First-principles data

sulvanite-type Cu₃NbTe₄ was studied in r²SCAN, where its volume equals 26.4 Å³ per atom.
Sc₃ZnN (scandium zinc nitride) (space group Pm3̄m, cubic) was studied in r²SCAN, where its volume equals 16.9 Å³ per atom.
Ga₇AlAs₈ (gallium aluminum arsenide) (space group F4̄3m, cubic) was studied in r²SCAN+rVV10, where its density equals 5.13 g/cm³, its energy above competing phases equals 2 meV/atom and its cohesive energy equals 3.55 eV/atom.
The Ne interstitial in Co₂AlSi₂ (cobalt aluminum silicide) (space group P3̄m1, trigonal) was studied in r²SCAN, where its binding energy of one added Ne atom equals -4.30 eV, its volume that one added Ne atom takes up equals 10.3 Å³ and its change of the cell's net moment with one Ne atom added equals 0.00 μB.
Within r²SCAN+rVV10, a neutral Cd-site vacancy in CdBe₄Te₅ (cadmium beryllium telluride) (space group I4̄, tetragonal) (Cd-rich conditions) is found to have a formation energy of 2.71 eV.
intermetallic YZr (space group Pbcm, orthorhombic) was studied in r²SCAN, where its volume equals 28.5 Å³ per atom.
Lu7Y8MnO16(O2)8 (space group P1) was studied in r²SCAN, where its density equals 6.97 g/cm³, its energy above competing phases equals 75 meV/atom and its cohesive energy equals 6.37 eV/atom.
The (111) facet of La₄Sb₃S (space group P2/c, monoclinic) was studied in r²SCAN, where its work function equals 3.28 eV.